Task: estimate the PBEsol+D3 result for Li4CaN2 in I41/amd.
Answer: average electron effective mass 0.30 m_e

Q: What does OFR2 give for cubic BaSrLuBiO6 in F-43m, No. 216?
A: The average electron effective mass is 0.29 m_e.

Task: estimate the TASK result for tetragonal lithium thioindate in I4/mcm, No. 140 (remark: doubtful).
Answer: average electron effective mass 0.54 m_e

Q: What does DFT-PBEsol give for Sr4P2ClBr in P2/m (remark: doubtful)?
A: The average electron effective mass is 0.43 m_e.

Task: estimate the DFT (LDA) result for ZrSn2S2Se4 in P3m1.
Answer: average electron effective mass 0.47 m_e

Task: estimate the DFT-r2SCAN result for orthorhombic Ca2ThTe2S2 in Cmmm, No. 65.
Answer: average electron effective mass 0.38 m_e

Task: estimate the DFT-r2SCAN result for trigonal Cs3H2F in P-3m1, No. 164 (remark: doubtful).
Answer: average electron effective mass 0.58 m_e

Q: What does DFT-r2SCAN give for triclinic Ga2Sb2TeS3Se2 in P1, No. 1 (remark: doubtful)?
A: The average electron effective mass is 0.36 m_e.

Task: estimate the DFT-PBEsol result for trigonal AgPbIrH6 in P3m1, No. 156.
Answer: average electron effective mass 0.63 m_e

Q: What does AM05 give for Hf2ZrS6 in Cm?
A: The average electron effective mass is 0.57 m_e.

Q: What does mBJ give for rhombohedral Sc2CS in R3m, No. 160?
A: The average electron effective mass is 0.43 m_e.

Q: What does DFT-r2SCAN give for orthorhombic In2SSe2 in Imm2, No. 44?
A: The average electron effective mass is 0.17 m_e.